Calculated properties

formula; system; theory; remark; result
melt-quenched amorphous InGaZnO4 (quench rate 3 K/ps); "O atom (bonded to 2 Ga and 2 Zn; 3.45 Å from the defect) at interstitial H (charge -1; as a hydroxyl; nearest metals Ga at 2.6 Å, Ga at 2.6 Å, Zn at 3.1 Å, Zn at 3.1 Å and Zn at 3.2 Å)"; LAK on r²SCAN geometries; "such values missed their lab check; a learned potential made the glass; metals trap two of the electrons, and in HSE06 such forms are almost never as stable as charge +1; includes a lasting rearrangement of the glass"; oxygen-17 quadrupolar coupling C_Q 2.71 MHz
step in which adsorbed CH3CH and adsorbed O react to give adsorbed CH3C and adsorbed OH on Mo(321); -; rev-vdW-DF2; -; "d(C–H) at the transition state for the bond being cleaved 1.42 Å; d(H–O) at the transition state for the incipient bond 1.24 Å; TS imaginary mode frequency with a frozen slab (absolute value) 1461 cm-1; net Bader charge of the adsorbate at the transition state -1.63 e; ZPE(TS) − ZPE(reactant state) -0.13 eV"
the gas-phase dissociative ionization e⁻ + AlMe2(NH2) → AlMe(NH2) + CH3⁺ + 2 e⁻; -; CCSD(T)//ωB97X-D3(BJ); not checked against measurements; thermochemical reaction threshold ΔE(0 K) 13.38 eV
H/4H-SiC(0001) (1 ML, Si on-top sites); gain peak (mostly the symmetric C-H stretch of CH3 bonded to Si) in the infrared difference spectrum (after less before, reacting groups only, field normal to the surface, 20 cm-1 line width) of the step Si-H* + SiMe3(NMe2) → Si-SiMe3* + HNMe2, cell area 1.0 nm²; r²SCAN+rVV10; the product may have lower forms; harm. freq. 3011 cm-1
gas-phase dissociative electron attachment e⁻ + Ge(NHMe)(NEtMe) → Ge(NHMe)⁻ + NEtMe; -; ωB97M-V//ωB97X-D3(BJ); "not checked against measurements; a ground state's spin is unsure"; thermochemical reaction threshold ΔE(0 K) 2.82 eV
diamond (C); lattice vacancy, charge -2, spin 1, about C3v symmetry, nucleus: C with 4 C at 1.50 to 1.56 Å, 1.5 Å from the atom with the most spin, mean of 6 alike; HSE06; -; "carbon-13 contact hyperfine coupling -7.52 MHz; ¹³C anisotropic hyperfine parameter b (A∥ = a + 2b) 0.96 MHz; spin density integrated over the atom's Voronoi cell 0.002 electrons; site-projected net spin of s character (PAW sphere) -0.002 electrons; PAW-sphere p spin population of the atom -0.009 electrons"
the gas-phase reaction Si(NMe2)3(acac) → Si(NMe2)2(acac) + NMe2; acac: acetylacetonato; a collision-limit estimate on r²SCAN-D4//PBE0-D3(BJ); not checked against measurements; "upper bound on log10(k∞/s⁻¹) at 200 °C 0.7; upper bound on log10(k∞/s⁻¹) at 300 °C 3.9; upper bound on log10(k∞/s⁻¹) at 400 °C 6.3"
P21/c monoclinic phase of HfO2 with In dopants on 3.12% of cation sites and Nb co-dopants on 3.12%; zero stress, one Hf30InNbO64 special quasirandom structure (SQS); r²SCAN+rVV10; not checked against measurements; "shortest lattice parameter of the pseudocubic cell 5.088 Å; intermediate-length cell edge in the pseudocubic setting 5.182 Å; long-axis lattice parameter of the pseudocubic cell 5.259 Å"